Computed values

MACE-MPA-0 (machine-learned potential) predicts that the (001) surface of Ta2NbSi6 (space group C222) (13.2 Å film) has a surface energy σ of 1.9 J/m^2. PET-OMat-S (machine-learned potential) predicts that the rock-salt PbTe (001) surface (thickness t = 12.9 Å) has a surface energy σ of 0.1 J/m^2. RPBE predicts that the Pb3S2Se (10-10) surface (space group P-3m1) (thickness t = 11.0 Å) (remark: doubtful: it includes the strain energy of another functional's geometry) has a surface energy σ of 0.3 J/m^2. PET-MAD-S 1.6 (machine-learned potential) predicts that the cubic BAs (110) surface (space group F-43m) (thickness t = 8.4 Å) has a surface energy σ of 1.6 J/m^2. LDA predicts that the ordered InSb0.5As0.5 (010) surface (space group Cm) (thickness t = 6.7 Å) (remark: doubtful: it includes the strain energy of another functional's geometry) has a surface energy σ of 0.6 J/m^2. PBEsol gives the ordered In0.5Ga0.5 (110) surface (space group Pm-3m) (thickness t = 12.5 Å) a surface energy σ of 0.5 J/m^2. PBEsol gives the AlBN2 (010) surface (space group Cm) (thickness t = 4.1 Å) (remark: doubtful: it includes the strain energy of another functional's geometry) a surface energy σ of 2.3 J/m^2. PBE predicts that the AlSb (110) surface (space group F-43m) (thickness t = 8.8 Å) has a surface energy σ of 0.5 J/m^2. vdW-DF-C09 gives the (11-20) surface of FeNi (space group P-6m2) (7.6 Å film) (remark: doubtful: it includes the strain energy of another functional's geometry) a surface energy σ of 3.1 J/m^2. PET-OMAD-S (machine-learned potential) gives the Cs2SnI6 double perovskite (111) surface (thickness t = 6.7 Å) a surface energy σ of 0.0 J/m^2. WC gives the Ti3CN2 (001) surface (space group Immm) (thickness t = 13.5 Å) (remark: doubtful: it includes the strain energy of another functional's geometry) a surface energy σ of 3.0 J/m^2. PBE gives the CoNiGeSi (010) surface (space group Pmn21) (thickness t = 5.3 Å) (remark: doubtful: it includes the strain energy of another functional's geometry) a surface energy σ of 2.0 J/m^2.